| crystal | symmetry | functional | remark | magnetization M [μB per atom] |
|---|---|---|---|---|
| EuZrB2O6 | P-31c | r2SCAN meta-GGA | the magnetic order is undecided | 0.7 |
| VRbBr3 | C2221 | r²SCAN+rVV10 | - | 0.0 |